r2SCAN+D3(BJ)+SOC run on alpha-molybdenum diboride, Sb replacing Mo, 1 in every 18 substituted finished: substitutional energy = 6.32 eV